| compound | functional | remark | hard-core energy E_hard [meV per b] |
|---|---|---|---|
| unstrained W–20Mo–10Re | PBE in a virtual crystal | counted from the easy core | 111 |